| Crystal | Symmetry | Functional | Formation energy [eV/atom] |
|---|---|---|---|
| MgCoH3 | R-3c | DFT-r2SCAN | -0.21 |
| CuVBr4 | Cmcm | r2SCAN+U+rVV10 | -0.78 |